- O3-NaScO2 (R-3m), +4.5% biaxial strain in the (0001) plane, other dimensions held: PBEsol E_strained − E_unstrained 44.96 meV per atom, mean in-plane stress (negative in compression) 12.88 GPa
- Sc2Si2O7 (P21/m), on the lattice of Y2Si2O7: r2SCAN average distance from each atom to its closest neighbor 1.703 Å, average nearest-neighbor distance at the 7-coordinate Sc site 2.359 Å
- TaHfSe4 (P-6m2): r2SCAN+D3(BJ) E_f -1.1 eV/atom
- ZrNb2N3 (C2/m): r2SCAN N(E) within ~0.4 eV of EF 0.314 states/eV per atom
- ordered CoNiGe0.5Si1.5 (Pm): GFN1-xTB (tight binding) atomic volume 13 Å^3/atom
- Ti2PtNiSi4 (Pm), (001) biaxial strain, ε = -1.6%: MACE-MPA-0 (machine-learned potential) E_strained − E_unstrained 2.229 meV per atom, mean in-plane stress (negative in compression) -1.518 GPa
- CsCdClI2 (Pmmm), -1% biaxial strain in the (010) plane: LDA hole effective mass (harmonic mean over directions) 0.569 m_e
- SbTiO3 (R3m): LAK largest atomic spin magnetic moment 0.859 μB
- CoPtSi2 (P2_1), (010) biaxial strain, ε = +2.25%: MS2 N(E) within ~0.2 eV of EF 0.355 states/eV per atom
- indium(III) phosphide (InP) (P6_3/mmc): PBE bulk modulus 71 GPa [experimental value: InP (zincblende, F-43m): bulk modulus 71.1 GPa (single crystal, 300 K, from measured elastic constants, ultrasonic wave velocities)]
- Ga2Al2NP3 (Cm): PBEsol+D3 (remark: doubtful: it includes the strain energy of another functional's geometry) E_f -0.5 eV/atom
- ordered MnSe0.5Te0.5 (P-6m2), +1% (11-20) biaxial strain, out-of-plane dimension fixed: LDA largest atomic spin magnetic moment 4.200 μB, E_strained − E_unstrained 1.713 meV per atom, mean in-plane stress (negative in compression) 1.468 GPa
- CoV2Se4 (C2/m), -1% strain applied along the [100] axis: PBEsol atomic volume 16 Å^3/atom
- Ge3N4 (P31c), -0.75% uniaxial strain along [1-100]: PBEsol calculated smallest direct gap 2.334 eV
- Y2Sc4GaN7 (R3m): PBE density 5.118 g/cm³, average distance from each atom to its closest neighbor 2.286 Å, cell parameter a 3.267 Å, c-axis lattice parameter 55.33 Å, average nearest-neighbor distance at the 6-coordinate Ga site 2.227 Å
- Sc2PCl3 (P4/mmm), -1.5% uniaxial strain along [110]: PW91 atomic volume 23 Å^3/atom